Task: estimate the MACE-MPA-0 (machine-learned potential) result for the (010) face of intermetallic TiNbMo2 (Imm2) (8.9 Å film).
Answer: surface energy 2.42 J/m²

Task: estimate the rev-vdW-DF2 result for the (010) face of zirconium titanium niobium nitride ZrTiNbN3 (Imm2) (8.8 Å film) (remark: doubtful: it includes the strain energy of another functional's geometry).
Answer: surface energy 1.62 J/m²

Task: estimate the MACE-MPA-0 (machine-learned potential) result for the (010) face of orthorhombic ZnGeN2 (Pna2_1) (9.6 Å film).
Answer: surface energy 1.58 J/m²

Task: estimate the GGA-PBE result for the (100) surface of HfTi2 (C2/m) (10.6 Å film).
Answer: surface energy 2.05 J/m²

Task: estimate the PET-OMAD-S+D3(BJ) (machine-learned potential) result for the (11-20) surface of Al3PAs2 (P3m1) (4.0 Å film).
Answer: surface energy 0.97 J/m²

Task: estimate the GGA-PBE result for the (001) face of intermetallic TaW2 (Fmmm) (13.5 Å film).
Answer: surface energy 3.37 J/m²

Q: What does r²SCAN give for the (11-20) surface of AgAlS2 (P3m1) (12.2 Å film) (remark: doubtful: it includes the strain energy of another functional's geometry)?
A: The surface energy is 0.41 J/m².

Task: estimate the AM05 result for the (11-20) face of copper niobium oxide CuNbO3 (R-3c) (5.1 Å film) (remark: doubtful: it includes the strain energy of another functional's geometry).
Answer: surface energy 0.81 J/m²

Task: estimate the SevenNet-l3i5 (machine-learned potential) result for the (010) surface of Co4SiGe3 (Cm) (3.6 Å film).
Answer: surface energy 1.38 J/m²

Task: estimate the MACE-MPA-0 (machine-learned potential) result for the (110) surface of SiO2 (I-4) (18.8 Å film) (remark: doubtful).
Answer: surface energy 1.56 J/m²
Measurements on SiO2 (phase not stated) find a mean surface energy of 0.3 J/m².

Task: estimate the r2SCAN+rVV10 result for the (010) face of Al4P2AsSb (Cm) (4.1 Å film) (remark: doubtful: it includes the strain energy of another functional's geometry).
Answer: surface energy 0.74 J/m²

Task: estimate the PET-MAD-S 1.6 (machine-learned potential) result for the (100) face of iridium platinum silicide IrPtSi2 (Pmn2_1) (7.1 Å film).
Answer: surface energy 1.92 J/m²

Q: What does GGA-PBE give for the (100) face of intermetallic CaGa (Cmcm) (5.9 Å film) (remark: doubtful: it includes the strain energy of another functional's geometry)?
A: The surface energy is 0.70 J/m².

Task: estimate the GGA-PBEsol result for the (11-20) surface of GaAlP2 (P3m1) (3.8 Å film).
Answer: surface energy 0.73 J/m²

Task: estimate the PET-OMat-S (machine-learned potential) result for the (010) face of Hf4CN3 (C2/m) (6.5 Å film).
Answer: surface energy 2.57 J/m²

Task: estimate the LDA result for the (110) surface of L10 FePt (P4/mmm) (5.7 Å film) (remark: doubtful: it includes the strain energy of another functional's geometry).
Answer: surface energy 2.81 J/m²

Task: estimate the GGA-PBE result for the (110) face of tantalum niobium tungsten carbide TaNbWC3 (I4mm) (8.8 Å film) (remark: doubtful: it includes the strain energy of another functional's geometry).
Answer: surface energy 1.30 J/m²

Task: estimate the GGA-PBEsol result for the (100) face of intermetallic CoFe (Cmmm) (5.6 Å film).
Answer: surface energy 2.90 J/m²

Task: estimate the GGA-PBE result for the (001) face of zinc sulfide ZnS (P4_2/mnm) (3.8 Å film) (remark: doubtful: it includes the strain energy of another functional's geometry).
Answer: surface energy 0.47 J/m²

Q: What does MACE-MPA-0 (machine-learned potential) give for the (001) face of intermetallic Ta3Nb2 (C2/m) (15.4 Å film)?
A: The surface energy is 2.25 J/m².

Task: estimate the r²SCAN result for the (11-20) face of norsethite BaMgC2O6 (R-3m) (5.0 Å film).
Answer: surface energy 0.88 J/m²

Task: estimate the vdW-DF2 result for the (110) surface of Cs2SiF6 (Fm-3m) (12.5 Å film).
Answer: surface energy 0.27 J/m²

Task: estimate the PET-OMat-S (machine-learned potential) result for the (110) surface of NbC (F-43m) (8.5 Å film).
Answer: surface energy 1.81 J/m²
As measured, NbC (Fm-3m) has a mean surface energy of 2.35 J/m².

Task: estimate the r²SCAN result for the (100) face of palladium platinum silicide PdPtSi2 (Pmn2_1) (5.4 Å film) (remark: doubtful: it includes the strain energy of another functional's geometry).
Answer: surface energy 1.48 J/m²